With DFT-r2SCAN, we obtain for the Cu(Si) defect in sinoite (disilicon dinitride oxide) (1 of 16 replaced) (remark: doubtful: the cell isn't fully relaxed) a calculated widest gap in the density of states around EF of 4.545 eV and a calculated E_LUMO − E_HOMO of 0.470 eV.
Calculations on a nanosheet of SnI2O6F2 with r²SCAN+rVV10 yield a calculated widest gap in the density of states around EF of 4.172 eV and a calculated E_LUMO − E_HOMO of 4.172 eV.
With DFT (LDA), we obtain for the Al(Fe) defect in orthorhombic iron(III) phosphate [#20] (1 of 4 replaced) (remark: not the ground state) a calculated widest gap in the density of states around EF of 1.482 eV and a calculated E_LUMO − E_HOMO of 1.482 eV.
With DFT-HSE06, we obtain for monoclinic LiBa2ReN4 [#11] a calculated widest gap in the density of states around EF of 2.830 eV and a calculated E_LUMO − E_HOMO of 2.830 eV.